| compound | space group | case | theory | remark | result |
|---|---|---|---|---|---|
| CrMo₄ | I4/m | - | OFR2 | doubtful: it includes the strain energy of another functional's geometry | energy of formation 0.07 eV/atom |
| Al₂Ta₄CN | P3̄m1 | S at the N position, 1 of 4 replaced | r2SCAN | - | density of states within about 0.4 eV of the Fermi level 0.360 states/eV per atom |